DFT results

| Crystal | Symmetry | Theory | DOS at E_F [per eV per atom] |
|---|---|---|---|
| Sc5Co2Sb | I4/mcm | DFT-r2SCAN | 0.70 |
| Ti2NiIr2AgAl2 | P-4m2 | DFT-r2SCAN | 0.52 |
| Sc2ZnIn3 | Fmmm | DFT-r2SCAN | 0.46 |
| LaMnSb3 | Pbcm | r2SCAN+rVV10 | 0.33 |
| CsK2Ag2Cl7 | I4/mmm | r2SCAN+rVV10 | 0.19 |
| Sr2ZnIn | P4/mmm | DFT-r2SCAN | 0.40 |
| Cr2CoRh | Pmmm | DFT-r2SCAN | 0.88 |
| Pt6AgZn | P4/mmm | DFT-r2SCAN | 0.79 |
| CaLa3Al8 | R3m | DFT-r2SCAN | 0.68 |
| NbPd12Cu6 | R-3 | DFT-r2SCAN | 0.37 |
| Sc2AuGa2 | P4/mbm | DFT-r2SCAN | 0.50 |
| Ti3RhPdIn3 | P-6 | DFT-r2SCAN | 0.72 |
| RuBiAsO | P4/nmm | DFT-r2SCAN | 0.31 |
| Sr2MgGa | Fm-3m | DFT-r2SCAN | 0.70 |
| Rh2B | Pnma | DFT-r2SCAN | 0.77 |
| Pd6Ag2BP | R-3 | DFT-r2SCAN | 0.24 |